First-principles data

We ran r2SCAN on GaAlSb2 (P-4m2, no. 115) and found that its m*_DOS,e is 0.23 m₀, its m*_DOS,h is 1.03 m₀, its smallest splitting between the lowest and next conduction bands near the conduction band minimum is 0.89 eV, its lightest principal electron mass is 0.14 m₀, its electron effective mass in the heaviest direction is 0.14 m₀ and its abs(E_c↑ − E_c↓) is 0.00 eV.
When Ba2V3O9 (P21) is calculated with r2SCAN+U, the net magnetization is 0.00 μB per atom.
When the (100) facet of K6Si10O23 (Amm2, no. 38) is calculated with r2SCAN, the surface energy per unit area is 1.08 J m-2.
When As2Te2Se (R-3m) is calculated with r2SCAN+D4, the net magnetization is 0.00 μB per atom.
When sinhalite (MgAlO(BO3)) is calculated with HSE06, the calculated smallest direct band-gap energy E_g,dir is 6.46 eV.
When TaRhSn (F-43m, no. 216) is calculated with r2SCAN, the net magnetization is 0.00 μB per atom.
We ran r2SCAN with the gap of HSE06, with independent particles on LiBeN (P2_1/c, no. 14) and found that its k (film, λ = 532 nm) is 0.00 and its index of refraction of the film at 532 nm is 2.05.
We ran full matrix elements in PBEsol, on HSE06's bands on AgCd2InS4 (I-42m, no. 121) and found that its full-matrix-element hole mobility is 39 cm² V⁻¹ s⁻¹.
We ran r2SCAN, from the optical spectrum on PrSn2 (Cmmm) and found that its plasma frequency of the Drude term is 3.16 eV.
When the (22-1) surface of Zr8O3N (P2/m) is calculated with r2SCAN, the surface energy per unit area is 1.98 J m-2.
When Hf2Sb3Te (Pnnm, no. 58) is calculated with r2SCAN+rVV10, the B_0 is 85 GPa.
When Fe3Co4Al (P4/mmm, no. 123) is calculated with r2SCAN, the net magnetization is 1.87 μB per atom.
When Sr2Bi2Te5 (P-3m1) is calculated with HSE06, the calculated smallest direct band-gap energy E_g,dir is 1.08 eV.
When YAgO2 (P6_3/mmc, no. 194) is calculated with HSE06, the calculated smallest direct band-gap energy E_g,dir is 4.35 eV.
When BaSnSi3O9 (P-6c2, no. 188) is calculated with r2SCANh, the high-frequency dielectric constant is 2.69, the minimum optical phonon frequency at q = 0 is 64 cm⁻¹ and the highest Γ-point phonon frequency including LO–TO splitting is 1140 cm⁻¹.
When Ba4Ag4Si2Te9 (Pbam, no. 55) is calculated with an independent-particle absorption spectrum (r2SCAN+rVV10, shifted to HSE06's gap), the calculated energy of the absorption threshold above the fundamental gap is 0.66 eV, the birefringence at 589 nm is 0.149 and the RI at 589 nm is 3.54.
When the (100) facet of Mg2ZrO4 (C2/m, no. 12) is calculated with r2SCAN, the surface energy per unit area is 0.80 J m-2.
When the (010) facet of pyroxene-type BiGaO3 is calculated with r2SCAN+rVV10, the E_vac − E_VBM is 4.89 eV.
When Y2Co15Al2 (R-3m, no. 166) is calculated with r2SCAN, the B_0 is 157 GPa.
When the (111) facet of CaGeSe2 (Pm, no. 6) is calculated with r2SCAN, the surface energy per unit area is 0.40 J m-2.
We ran r2SCAN on Ba2Ir3O8 (C2/m) and found that its volume is 15.1 A^3/atom.
When the (111) surface of W3Ni2N (P4132) (no spin) is calculated with r2SCAN, the surface energy per unit area is 3.09 J m-2.
When Nb4AlC3 MAX phase is calculated with phonons alone in r2SCAN, at 300 K, the r2SCAN electron mean free path at room temperature, including any spin-orbit correction is 5.6 nm and the ρ_ph(300 K) is 42.60 μΩ·cm. Experimentally, it has a resistivity of 44 μΩ cm (273 K).
When Sc2Zr3N4 (P-3m1, no. 164) is calculated with r2SCAN, the ΔE_f is -1.85 eV/atom.